Calculated properties

tetragonal NiRuY$_2$ (space group P4/mmm)
functional: HSE06
density of electronic states g(E) within roughly 0.2 eV on either side of the Fermi level: 0.322 states/eV per atom
Voigt–Reuss–Hill shear modulus: 50.47 GPa
Young's modulus (Voigt–Reuss–Hill average): 129.9 GPa
stiffness matrix element C11: 203.9 GPa
stiffness matrix element C12: 49.35 GPa
stiffness matrix element C13: 57.24 GPa

cubic CoInMn$_2$ (space group F$\bar{4}$3m), -1% biaxial strain in the (111) plane
functional: LDA
remark: not the ground state
density of electronic states g(E) within roughly 0.2 eV on either side of the Fermi level: 0.926 states/eV per atom
average electron speed at the Fermi level: 2.552 10⁵ m/s
spin polarization around the Fermi energy: -40.62 %
largest local spin magnetic moment μ$_{spin}$: 3.248 μB